DFT results

* B1 In1 P1 Sb1 (R3m): r²SCAN+rVV10 energy of formation 0.0 eV/atom
* A15 V₃Sn: LAK (remark: doubtful: it includes the strain energy of another functional's geometry) energy of formation 0.0 eV/atom; vs measured: formation enthalpy -66.9 kJ/mol (cubic, 298 K)
* Al1 Au1 Ga1 (R3̄m), periodic 2/2 multilayer: r2SCAN meta-GGA energy of formation -0.3 eV/atom
* zinc-blende CdSe (F-43m): DFT (PBEsol) energy of formation -0.6 eV/atom; vs measured: CdSe (P63mc): formation enthalpy -145.62 kJ/mol
* ordered Hf₀.₅Ti₀.₅N (P4/nmm): PET-MAD-S 1.6 (machine-learned potential) energy of formation -1.9 eV/atom
* Al1 Cu2 Mo1 (F4̄3m): WC energy of formation 0.2 eV/atom
* Cu1 Te2 Tl1 (I4̄2d): DFT-LDA (remark: doubtful: it includes the strain energy of another functional's geometry) energy of formation -0.1 eV/atom; vs measured: Cu1 Te2 Tl1 (phase not stated): formation enthalpy -72.6 kJ/mol (298 K, EMF)
* Ge1 Ti1 W1 (R3m): DFT (PBEsol) energy of formation 0.1 eV/atom
* Al2 Rh1 Ta1 (P4/mmm): r2SCAN meta-GGA energy of formation -0.5 eV/atom
* Hf3 Mo1 N4 (P6̄m2): SevenNet-0 (machine-learned potential) energy of formation -1.4 eV/atom
* Li1 Rb1 Se1 (P4/nmm): DFT (PBEsol) energy of formation -1.2 eV/atom
* C4 Hf2 Nb1 Ta1 (P4/mmm): r2SCAN meta-GGA energy of formation -0.9 eV/atom